Computed values

* clean TiN(100) vs. a-SiO2 with 4.1 OH/nm², initial uptake of tricarbonyl(trimethylenemethane)ruthenium with no inhibitor, p_precursor = 10 Pa: transition-state theory on r2SCAN+rVV10 (no better than guessing on published processes) (remark: this method missed its lab check on sticking probabilities; first steps on ideal surfaces, not a film's selectivity; one patch of a glass that a learned potential made; the limits are for a further step that takes 1 s or no time; the reference surface relaxed to a lower form; the slab has a lower form; this approach missed its lab check on selectivity) log₁₀ of uptake rate on TiN(100) over SiO2 (lower limit, 250 °C) 3.7, log₁₀ of uptake rate on TiN(100) over SiO2 (lower limit, 350 °C) 1.2, upper estimate of the log10 relative uptake rate, TiN (100) versus SiO2, at 250 °C 8.7, upper estimate of the log10 relative uptake rate, TiN (100) versus SiO2, at 350 °C 10.1